Crystal, Space group, Case, Theory, Remark, Result, experiment
CdGa7, Fm-3m, -, DFT (r2SCAN), -, D(E) averaged from about 0.2 eV below to about 0.2 eV above EF 0.271 states/eV per atom, -
MoN, P63/mmc, "under uniaxial strain of +2.4% in the [1-100] direction, other dimensions fixed", DFT (r2SCAN), -, "D(E) averaged from about 0.2 eV below to about 0.2 eV above EF 0.375 states/eV per atom; σ (uniaxial, tension positive) 14.12 GPa", -
PtMoS4, C2/m, on the lattice of PtMoSe4, SCAN, -, D(E) averaged from about 0.2 eV below to about 0.2 eV above EF 0.541 states/eV per atom, -
CaIn4As2, C2/m, -, N12, -, D(E) averaged from about 0.2 eV below to about 0.2 eV above EF 0.362 states/eV per atom, -
La3RuGa2Zn3, P-62m, -, DFT (r2SCAN), -, D(E) averaged from about 0.2 eV below to about 0.2 eV above EF 0.823 states/eV per atom; Voigt–Reuss–Hill shear modulus 27.82 GPa; E_Hill 71.66 GPa; elastic stiffness coefficient c11 75.09 GPa; elastic stiffness coefficient c12 39.67 GPa; elastic stiffness coefficient c13 44.38 GPa, -
Y3IrAl3SnGe, P-6, +1.5% uniaxial strain parallel to [11-20], WC, -, D(E) averaged from about 0.2 eV below to about 0.2 eV above EF 0.270 states/eV per atom, -
ordered Cd0.125Zn0.875, Fm-3m, -, DFT (LDA), -, D(E) averaged from about 0.2 eV below to about 0.2 eV above EF 0.319 states/eV per atom, -
Ba6MgAu, I4/mmm, -, DFT (r2SCAN), -, D(E) averaged from about 0.2 eV below to about 0.2 eV above EF 1.132 states/eV per atom; Voigt–Reuss–Hill shear modulus 7.47 GPa; E_Hill 18.65 GPa; elastic stiffness coefficient c11 21.40 GPa; elastic stiffness coefficient c12 10.47 GPa; elastic stiffness coefficient c13 6.87 GPa, -
half-Heusler NiMnSb, -, -, DFT (LDA), -, D(E) averaged from about 0.2 eV below to about 0.2 eV above EF 0.298 states/eV per atom; ⟨vF⟩ 6.966 10⁵ m/s; electron spin polarization in an energy window around EF 56.95 %; maximum atom-resolved spin moment 3.408 Bohr magnetons, "ordered moment 3.85 μB (half-Heusler, for Mn, spin moment only, XMCD sum rules)"
CuZnAs, P63mc, "(11-20) plane strained biaxially by -4.5%, remaining dimensions unchanged", SCAN+rVV10, -, D(E) averaged from about 0.2 eV below to about 0.2 eV above EF 0.064 states/eV per atom, -
Ti2VSi2, P4/mbm, constrained to the Hf2VSi2 lattice, DFT (r2SCAN), -, D(E) averaged from about 0.2 eV below to about 0.2 eV above EF 0.552 states/eV per atom, -
La3RuGa, Fmmm, shear strain of +3% between the [001] and [100] directions, DFT (r2SCAN), -, D(E) averaged from about 0.2 eV below to about 0.2 eV above EF 0.661 states/eV per atom; strain energy per atom 0.855 meV atom⁻¹; shearing stress (τ) 0.338 GPa, -
RhNi7, Fm-3m, "-2.4% biaxial strain in the (001) plane, other dimensions held", v2-sregTM, -, D(E) averaged from about 0.2 eV below to about 0.2 eV above EF 1.311 states/eV per atom; electron spin polarization in an energy window around EF -64.24 %; maximum atom-resolved spin moment 0.801 Bohr magnetons, -
Zr2GeC MAX phase, -, +2.25% equibiaxial strain in (0001), hybrid DFT (HSE06), -, D(E) averaged from about 0.2 eV below to about 0.2 eV above EF 0.309 states/eV per atom; strain energy per atom 15.00 meV atom⁻¹; mean biaxial stress (tension positive) 6.255 GPa, -
monoclinic BaBiO3, C2/m, -3% uniaxial strain along [001], WC, -, "D(E) averaged from about 0.2 eV below to about 0.2 eV above EF 0.099 states/eV per atom; strain energy per atom 7.189 meV atom⁻¹; σ (uniaxial, tension positive) -4.392 GPa", -
CrRh3, Pm-3m, "under uniaxial strain of +3.6% in the [111] direction, other dimensions fixed", DFT (r2SCAN), -, "D(E) averaged from about 0.2 eV below to about 0.2 eV above EF 1.052 states/eV per atom; ⟨vF⟩ 4.773 10⁵ m/s; electron spin polarization in an energy window around EF 24.22 %; maximum atom-resolved spin moment 3.030 Bohr magnetons; strain energy per atom 22.99 meV atom⁻¹; σ (uniaxial, tension positive) 14.43 GPa", -
Au5Zn3, P4/mmm, +1.5% equibiaxial strain in (001), DFT (PBEsol), -, D(E) averaged from about 0.2 eV below to about 0.2 eV above EF 0.236 states/eV per atom; strain energy per atom 2.259 meV atom⁻¹; mean biaxial stress (tension positive) 1.800 GPa, -
CdRuNi2C, P4/mmm, -, LAK, -, D(E) averaged from about 0.2 eV below to about 0.2 eV above EF 0.353 states/eV per atom, -
Ti2TaS6, C2/m, -, DFT (r2SCAN), -, D(E) averaged from about 0.2 eV below to about 0.2 eV above EF 0.389 states/eV per atom, -
Hf2Zr3N4, P-3m1, +1.5% equibiaxial strain in (0001), DFT (PBEsol), "doubtful: the average over energy may be far from the value at the Fermi level itself, and can even change the other way", D(E) averaged from about 0.2 eV below to about 0.2 eV above EF 0.533 states/eV per atom, -
ordered Cu3Sn0.5Ge0.5, P4/mmm, -, HISS, -, D(E) averaged from about 0.2 eV below to about 0.2 eV above EF 0.210 states/eV per atom, -
Cr3Rh4, I4/mmm, "(001) plane strained biaxially by +3%, remaining dimensions unchanged", DFT (r2SCAN), -, D(E) averaged from about 0.2 eV below to about 0.2 eV above EF 1.068 states/eV per atom; strain energy per atom 40.81 meV atom⁻¹; mean biaxial stress (tension positive) 15.78 GPa, -
KGaOS, Pmm2, constrained to the KGaOSe lattice, DFT (r2SCAN), -, D(E) averaged from about 0.2 eV below to about 0.2 eV above EF 0.079 states/eV per atom, -
1T-PdSe2, P-3m1, "+2.4% uniaxial strain along [0001], other dimensions held", hybrid DFT (HSE06), -, D(E) averaged from about 0.2 eV below to about 0.2 eV above EF 0.292 states/eV per atom; ⟨vF⟩ 4.556 10⁵ m/s, -